Task: estimate the DFT-r2SCAN result for LiGa2Al3O8 (space group P4332).
Answer: G 117 GPa and elastic modulus 296 GPa